DFT results

We ran DFT-PBEsol on AgBr₆Ca₂Li [R3, no. 146] (+4.5% uniaxial strain along [1-100], other dimensions held) and found that its softest optical mode frequency at q = 0 (negative if unstable) is 38.16 cm-1.
When CoGaSn [F4̄3m, no. 216] is calculated with DFT-PBEsol, the softest optical mode frequency at q = 0 (negative if unstable) is 159.8 cm-1, the λe-ph is 0.461 and the mean free path le of conduction electrons at room temperature is 6.494 nm.
When Lu₂S₂Te [P3̄m1, no. 164] is calculated with PET-OMat-S (machine-learned potential), the softest optical mode frequency at q = 0 (negative if unstable) is 65.59 cm-1, the directionally averaged lattice thermal conductivity κL at room temperature is 1.616 W m-1 K-1, the in-plane (⊥ c) lattice thermal conductivity at room temperature is 1.568 W m-1 K-1, the c-axis component of the lattice thermal conductivity tensor at room temperature is 1.713 W m-1 K-1 and the lattice thermal conductivity (κxx + κyy + κzz)/3 at room temperature with one isotope per element is 1.624 W m-1 K-1.
When Be2ZnHgS4 [P-42m] (+1% biaxial strain in the (001) plane) is calculated with PET-OMAD-S (machine-learned potential), the softest optical mode frequency at q = 0 (negative if unstable) is 68.80 cm-1.
When Ba4SrTe5 [R-3m] is calculated with DFT (r2SCAN), the softest optical mode frequency at q = 0 (negative if unstable) is 35.43 cm-1, the directionally averaged lattice thermal conductivity κL at room temperature is 5.301 W m-1 K-1, the in-plane (⊥ c) lattice thermal conductivity at room temperature is 5.366 W m-1 K-1, the c-axis component of the lattice thermal conductivity tensor at room temperature is 5.171 W m-1 K-1 and the lattice thermal conductivity (κxx + κyy + κzz)/3 at room temperature with one isotope per element is 5.441 W m-1 K-1.
We ran DFT (r2SCAN) on NaAl2S3I [Cm] and found that its softest optical mode frequency at q = 0 (negative if unstable) is 38.95 cm-1, its mean electronic dielectric constant ε∞ is 3.700 and its n_avg (long-wavelength limit, mean over directions) is 1.924.
When Mg₃S₂SeTe₃Zn₃ [Cm, no. 8] (-2% uniaxial strain along [010]) is calculated with DFT (r2SCAN), the softest optical mode frequency at q = 0 (negative if unstable) is 38.42 cm-1, the mean electronic dielectric constant ε∞ is 5.606 and the n_avg (long-wavelength limit, mean over directions) is 2.368.
When AlHfIrRu [F4̄3m, no. 216] (+2% uniaxial strain along [111], other dimensions held) is calculated with MACE-MPA-0 (machine-learned potential), the softest optical mode frequency at q = 0 (negative if unstable) is 146.2 cm-1.
We ran DFT (r2SCAN) on AlCr₂Mn₃ [P4/mmm, no. 123] and found that its softest optical mode frequency at q = 0 (negative if unstable) is 120.6 cm-1.
We ran DFT-PBEsol on AuCa [Cmcm, no. 63] and found that its softest optical mode frequency at q = 0 (negative if unstable) is 40.14 cm-1.
When AlInTiY [P4mm, no. 99] is calculated with DFT-PBEsol (remark: not the ground state), the softest optical mode frequency at q = 0 (negative if unstable) is 118.7 cm-1.
When AlNbO₆Pb₂ [P4/mmm, no. 123] is calculated with MACE-MPA-0 (machine-learned potential), the softest optical mode frequency at q = 0 (negative if unstable) is -99.81 cm-1.
When Cd₂MgSSeTe [Cm, no. 8] (+3% biaxial strain in the (001) plane) is calculated with DFT-PBEsol, the softest optical mode frequency at q = 0 (negative if unstable) is 47.97 cm-1.
When CuLiMgS₄Sn [I4̄, no. 82] (+2% biaxial strain in the (001) plane) is calculated with SevenNet-l3i5 (machine-learned potential), the softest optical mode frequency at q = 0 (negative if unstable) is 78.36 cm-1.
We ran hybrid DFT (HSE06) on As₂Na₄Zn [R3̄m, no. 166] (-2.4% biaxial strain in the (0001) plane) and found that its softest optical mode frequency at q = 0 (negative if unstable) is 41.66 cm-1.
We ran PET-OMAD-S (machine-learned potential) on Ag2ZnPbSe4 [I-4] and found that its softest optical mode frequency at q = 0 (negative if unstable) is 35.81 cm-1, its directionally averaged lattice thermal conductivity κL at room temperature is 1.308 W m-1 K-1, its in-plane (⊥ c) lattice thermal conductivity at room temperature is 1.333 W m-1 K-1, its c-axis component of the lattice thermal conductivity tensor at room temperature is 1.258 W m-1 K-1 and its lattice thermal conductivity (κxx + κyy + κzz)/3 at room temperature with one isotope per element is 1.311 W m-1 K-1.